Calculated properties

InSeS2 (P1, no. 1) by optB86b-vdW (remark: doubtful: it includes the strain energy of another functional's geometry) => alloy formation enthalpy from the P1 parent compounds InSe3 and InS3 -0.244 meV per atom